Calculations on Sr2AuO2I (R-3m) with LDA yield an average volume per atom of 23 Å³/atom.
Calculations on Cu4O3 (I41/amd) with MS-B86bl (remark: doubtful: it includes the strain energy of another functional's geometry) yield a ΔE_f of -0.4 eV per atom.
With BEEF-vdW, we obtain for In2ZrC (indium zirconium carbide) (P6_3/mmc) a c33 of 166.1 GPa, a c44 of 25.52 GPa, a Poisson's ratio from the Hill-averaged bulk and shear moduli of 0.332, a longitudinal sound velocity v_l (polycrystalline) of 4.287 km/s, a speed of sound (shear waves, polycrystal) of 2.150 km/s and a θ_D from the mean sound velocity of 267.9 K.
Calculations on Sr4CaO5 (I4/m) with PBEsol yield a c13 of 49.53 GPa, a c33 of 190.5 GPa, a c44 of 57.36 GPa, a Poisson's ratio from the Hill-averaged bulk and shear moduli of 0.235, a longitudinal sound velocity v_l (polycrystalline) of 6.128 km/s and a speed of sound (shear waves, polycrystal) of 3.608 km/s.
Calculations on FeF4 (I-42m) with PBEsol+DMFT yield a largest persistent d-electron local moment in the paramagnet of 3.834 μ_B and a largest instantaneous d-electron local moment of 3.933 μ_B.
With MACE-MPA-0 (machine-learned potential), we obtain for CoPdCu (Imm2) a ΔE_f of 0.1 eV per atom.
Calculations on Ge3As2Sb (C2/m) with HSEsol yield a calculated lowest direct band-gap energy E_dir of 0.550 eV.
With r2SCAN, we obtain for the Ti-Fe-Cd compound TiFe2Cd (P4/mmm) (remark: doubtful: it relaxed to a cell whose proportions differ from the given one's by over 8%) a ΔE_f of 0.1 eV per atom.
Calculations on InAlN2 (indium aluminum nitride) (C2/m) with r2SCAN yield a directional harmonic mean hole mass ⟨1/m_h*⟩⁻¹ of 0.589 m_e.
With PBEsol, we obtain for Cd3S2Te (P-3m1) a mean density of states in a window of roughly ±0.4 eV centred on E_F of 0.193 states/eV per atom.
With LDA, we obtain for Sn4CSi3 (Amm2) ((001) plane strained biaxially by +1%, remaining dimensions unchanged) a calculated E_g of 0.0 eV.
With r2SCAN, we obtain for NaAuSe (Cmme) a ΔE_f of -0.7 eV per atom.